Task: estimate the DFT-LDA result for CsRbH2 (P4/mmm) (remark: doubtful).
Answer: electron effective mass 0.37 m₀

Q: What does rVV10 give for C26H12S8 (P-1) (at 2 GPa) (remark: doubtful)?
A: The electron effective mass is 1.85 m₀.

Q: What does rev-vdW-DF2 give for orthorhombic indium gallium sulfide (InGaS3) (Cmc21, orthorhombic) (+1.2% (010) biaxial strain)?
A: The electron effective mass is 0.17 m₀.

Q: What does DFT (PBEsol) give for orthorhombic Na4Cu2PSb (Amm2, orthorhombic)?
A: The electron effective mass is 0.25 m₀.

Task: estimate the HSE06+D3(BJ) result for trigonal hafnium tin sulfide (HfSnS4) (P-3m1, trigonal).
Answer: electron effective mass 0.62 m₀

Task: estimate the DFT (r2SCAN) result for orthorhombic bismuth niobium oxide (BiNbO4) (Cmc21, orthorhombic) (-1.5% (001) biaxial strain) (remark: doubtful).
Answer: electron effective mass 0.84 m₀

Task: estimate the DFT (PBEsol) result for rhombohedral Mg3Hg2SeTe4 (R3m, rhombohedral) (under biaxial strain of +2% in the (0001) plane, other dimensions fixed).
Answer: electron effective mass 0.04 m₀

Task: estimate the rVV10 result for C6H2Cl2O4 (P21/c) (-2% biaxial strain in the (001) plane).
Answer: electron effective mass 2.69 m₀